DFT results

compound  symmetry  functional  remark  ΔH<sub>mix</sub> relative to SnBi<sub>2</sub>PbO<sub>6</sub> (R3) and SnLa<sub>2</sub>PbO<sub>6</sub> (R3) [meV per atom]
SnLaBiPbO<sub>6</sub>  R3, No. 146  MACE-MPA-0+D3(BJ) (machine-learned potential)  doubtful: the cell and its end members may not have kept one structure  5.123